DFT results

Task: estimate the rev-vdW-DF2//r2SCAN+rVV10 result for AlCl3 on the fully Si–F terminated Si(111) surface (molecularly adsorbed at 0.87 per nm²) (remark: not checked against measurements; an idealized termination; counts from the monomer, though the vapour can be largely dimers).
Answer: adsorbate binding energy Eb (more negative = stronger binding) -0.46 eV

Task: estimate the rev-vdW-DF2//r2SCAN+rVV10 result for AlCl3 adsorbed on the clean anatase TiO2(101) surface (molecularly adsorbed at 0.86 per nm²) (remark: not checked against measurements; counts from the monomer, though the vapour can be largely dimers).
Answer: adsorbate binding energy Eb (more negative = stronger binding) -2.36 eV

Task: estimate the rev-vdW-DF2 result for the NHNH adsorbate on Cu(111) (remark: this method missed its lab check).
Answer: adsorption energy ΔE_ads (exothermic negative) -0.96 eV and formation energy with NH3(g) and H2(g) as reference states 2.29 eV

Q: What does r2SCAN+rVV10 give for W(CO)6 on the siloxane-terminated α-quartz SiO2(0001) surface (molecularly adsorbed at 0.70 per nm²) (remark: not checked against measurements)?
A: The adsorbate binding energy Eb (more negative = stronger binding) is -0.37 eV.

Q: What does RPBE//rev-vdW-DF2 give for cyclo[CH2CH2CH2CH2CH2CH2] adsorbed on Mo/N-terminated β-Mo2N(001) (remark: the same calculation in rev-vdW-DF2 missed its lab check)?
A: The adsorption energy ΔE_ads (exothermic negative) is 0.39 eV and the formation energy with CH4(g) and H2(g) as reference states is 5.10 eV.

Q: What does RPBE//rev-vdW-DF2 give for SiH2Br2 adsorbate on NbSi2(10-12), Si-terminated (remark: the same calculation in rev-vdW-DF2 missed its lab check; some starts fell apart, so it may be short-lived)?
A: The adsorption energy ΔE_ads (exothermic negative) is -0.08 eV and the E_form (ref. HBr(g), SiH4(g), H2(g)) is -1.46 eV.

Q: What does RPBE//rev-vdW-DF2 give for MoF4/MoSi2(110) (tetragonal phase, Mo/Si-terminated) (remark: the same calculation in rev-vdW-DF2 missed its lab check)?
A: The adsorption energy ΔE_ads (exothermic negative) is -2.60 eV and the formation energy E_f with respect to solid molybdenum and gaseous HF and H2 is -2.63 eV.

Q: What does optB88-vdW//rev-vdW-DF2 give for atomic Cl adsorbed on Mo(110) precovered with 10.7 O per nm² (1.12 nm² cell) (remark: the same calculation in rev-vdW-DF2 missed its lab check on clean surfaces; the layer has a lower arrangement that the search missed)?
A: The adsorption energy ΔE_ads (exothermic negative) is -3.94 eV and the change in adsorption energy relative to the clean surface (positive = weaker binding) is 0.43 eV.

Task: estimate the r2SCAN+rVV10//rev-vdW-DF2 result for CH3I* on Si-terminated TiSi(210) (cell axes b < c < a) (remark: the same calculation in rev-vdW-DF2 missed its lab check).
Answer: adsorption energy ΔE_ads (exothermic negative) -0.96 eV and E_form (ref. CH4(g), HI(g), H2(g)) -0.23 eV

Q: What does ωB97M-V//r2SCAN+rVV10 give for Cl2 adsorption on Ge(100)-2×1 with a single H on each atom of every dimer (molecularly adsorbed at 0.78 per nm²) (remark: not checked against measurements; at best metastable, as a reacted form is lower in r2SCAN+rVV10)?
A: The adsorbate binding energy Eb (more negative = stronger binding) is -0.08 eV.

Task: estimate the r2SCAN+rVV10//rev-vdW-DF2 result for CH3 coadsorbed with EtCp on Ir(111) (EtCp preadsorbed at 1.9 nm⁻²) (surface cell area 1.61 nm²) (remark: the same calculation in rev-vdW-DF2 missed its lab check on clean surfaces).
Answer: adsorption energy ΔE_ads (exothermic negative) -2.01 eV

Task: estimate the r2SCAN+rVV10//rev-vdW-DF2 result for Si2Cl6 adsorbed on Si-terminated PtSi(011) (axes b < a < c) (remark: the same calculation in rev-vdW-DF2 missed its lab check).
Answer: adsorption energy ΔE_ads (exothermic negative) -0.57 eV and E_form (ref. HCl(g), SiH4(g), H2(g)) -5.49 eV

Task: estimate the r2SCAN+rVV10//rev-vdW-DF2 result for HCHO/IrSi(011), Si-terminated, axes b < a < c (remark: the same calculation in rev-vdW-DF2 missed its lab check).
Answer: adsorption energy ΔE_ads (exothermic negative) -2.17 eV and E_form (ref. CH4(g), H2O(g), H2(g)) 0.44 eV

Task: estimate the r2SCAN+rVV10 result for HBr adsorbed on TiN(111), with a full layer of O in the places of the next N, and H on one O in three (coverage 1.08 per nm², intact) (remark: not checked against measurements; an idealized termination; at best metastable, as a reacted form is lower in r2SCAN+rVV10).
Answer: adsorbate binding energy Eb (more negative = stronger binding) -0.29 eV

Q: What does HSE06-D3//r2SCAN+rVV10 give for SiMe3(NEt2) adsorbed on 4H-SiC(0001), with one OH on each top Si atom (coverage 1.02 per nm², intact) (remark: not checked against measurements; an idealized termination)?
A: The adsorbate binding energy Eb (more negative = stronger binding) is -0.63 eV.

Task: estimate the rev-vdW-DF2 result for Al(CH3)Cl2 adsorbate on RuAl(100), Al-terminated (remark: this method missed its lab check).
Answer: adsorption energy ΔE_ads (exothermic negative) -2.19 eV and formation energy relative to Al(s), CH4(g), HCl(g) and H2(g) -3.73 eV